Calculated properties

La2Au2Al3 in C2/m
functional: r2SCAN meta-GGA
EFG tensor eigenvalue Vzz for Au: 13.3 ×10²¹ V/m²
asymmetry parameter η of the Au EFG tensor: 0.07

PtCu6Au5 in Immm, orthorhombic
functional: r2SCAN meta-GGA
EFG tensor eigenvalue Vzz for Pt: 5.18 ×10²¹ V/m²
asymmetry parameter η of the Pt EFG tensor: 0.27

Sr2PtAu3Ga4 in P-4m2, tetragonal
functional: r2SCAN meta-GGA
EFG tensor eigenvalue Vzz for Pt: 10.7 ×10²¹ V/m²
asymmetry parameter η of the Pt EFG tensor: 0.00

ZrRuAu2 in P4/mmm, tetragonal
functional: r2SCAN meta-GGA
EFG tensor eigenvalue Vzz for Au: 14.0 ×10²¹ V/m²
asymmetry parameter η of the Au EFG tensor: 0.23
magnitude of the Au quadrupole coupling constant: 185 MHz
highest ν_NQR(Au): 93.4 MHz

Ac2MgIrO6 in P21/c, monoclinic
functional: r2SCAN meta-GGA
EFG tensor eigenvalue Vzz for Ir: -27.3 ×10²¹ V/m²
asymmetry parameter η of the Ir EFG tensor: 0.09
magnitude of the Ir quadrupole coupling constant: 538 MHz
highest ν_NQR(Ir): 269 MHz

Zr5Ti4Ir4 in I4/m, tetragonal
functional: r2SCAN meta-GGA
EFG tensor eigenvalue Vzz for Ir: 16.5 ×10²¹ V/m²
asymmetry parameter η of the Ir EFG tensor: 0.49

Y3Rh7Pt2 in R-3m, rhombohedral
functional: r2SCAN meta-GGA
EFG tensor eigenvalue Vzz for Pt: -8.60 ×10²¹ V/m²
asymmetry parameter η of the Pt EFG tensor: 0.00

Fe4Ir in I4/m, tetragonal
functional: r2SCAN meta-GGA
EFG tensor eigenvalue Vzz for Ir: 2.90 ×10²¹ V/m²
asymmetry parameter η of the Ir EFG tensor: 0.00
magnitude of the Ir quadrupole coupling constant: 57.1 MHz
highest ν_NQR(Ir): 28.6 MHz